| Compound | Case | Theory | Remark | log10(k/s⁻¹) from the adsorbed state at 100 °C | log10(k/s⁻¹) from the adsorbed state at 200 °C | log10(k/s⁻¹) from the adsorbed state at 300 °C | log10(k/s⁻¹) from the adsorbed state at 400 °C |
|---|---|---|---|---|---|---|---|
| (101) face of α-cristobalite (SiO2) bearing 4.9 single silanols (≡Si–OH) per square nanometre | reaction O-Al(OiPr)2* + H2O → O-Al(OH)(OiPr)* + iPrOH (co-reactant's ligand exchange; following O-H* + Al(OiPr)3 → O-Al(OiPr)2* + iPrOH; the grafted Al is bonded to one O and one OH of the surface), periodic cell with a 1.63 nm² cross section | transition-state theory on HSE06-D3(BJ)//r2SCAN+rVV10 with a ωB97M-V cluster correction | r2SCAN+rVV10 missed its lab check on barriers; the products lie above the transition state | 8.5 | 9.4 | 9.9 | 10.3 |